Calculated properties

ErZnPb (F$\bar{4}$3m) / SevenNet-l3i5 (machine-learned potential) (remark: not the ground state) / formation energy: -0.34 eV per atom
GeSiO4 (I41md) / rigid-ion Morse (force field) / volume: 8.9 Å³ per atom
In$_2$GaAlO$_6$ (Cm) / PBE+D3(BJ) / electron effective mass: 0.22 electron masses
ZrTaTi2Si4 (Pmm2) / PBEsol / volume: 15.3 Å³ per atom
EuSe (Fm$\bar{3}$m), same cell size and shape as EuS / r2SCAN / mean Fermi velocity: 2.070 10⁵ m/s / largest spin moment on one atom: 6.478 μB; vs experimental value: unstrained EuSe (NaCl type, Fm-3m): ordered moment = 6.96 μB (for Eu, extrapolated to 0 K)
Zn2HfSnO6 (R3), +0.8% biaxial strain in the (11-20) plane / PBEsol / strain normal to the (11-20) plane: -0.696 %
NbN (Fm$\bar{3}$m) / r2SCAN+rVV10 / density of states within about 0.2 eV of the Fermi level: 0.428 states/eV per atom / mean Fermi velocity: 9.073 10⁵ m/s
cubic SrRuO$_3$ (Pm$\bar{3}$m) / WC (remark: doubtful) / magnetic moment: 0.29 μB per atom; vs experimental value: SrRuO3 (perovskite): saturation moment per atom = 0.32 μB (approximate, ground state)
TaCrMoC$_3$ (P3m1) / PBE / density: 9.936 g/cm³ / mean distance to the nearest neighbour: 2.147 Å / lattice constant a: 3.095 Å / lattice constant c: 7.350 Å / mean distance from the Cr site to its 6 nearest neighbours: 2.107 Å
RuNiSn$_8$ (I$\bar{4}$c2) / SevenNet-0 (machine-learned potential) / lowest optical phonon at the zone centre (negative if imaginary): 21.03 cm⁻¹
Y$_2$BiO$_2$ (I4/mmm), -0.75% biaxial strain parallel to (001) / PBE / volume: 20.3 Å³ per atom
K$_2$PbSnF$_6$ (P4/mmm) / r2SCAN / formation energy: -2.56 eV per atom